Calculated properties

Al(CH3CH(CH2)CH3)3Cl adsorbed on the Al/Rh-terminated RhAl(110) surface by r²SCAN+rVV10//rev-vdW-DF2 (remark: the same calculation in rev-vdW-DF2 missed its lab check) → formation energy (against Al(s), CH4(g), HCl(g) and H2(g)) 5.75 eV
Ti(N(CH3)2)Cp(NH) adsorbed on N/Ti-terminated TiN(100) by RPBE//rev-vdW-DF2 (remark: the same calculation in rev-vdW-DF2 missed its lab check) → formation energy (against Ti(s), CH4(g), NH3(g) and H2(g)) 6.77 eV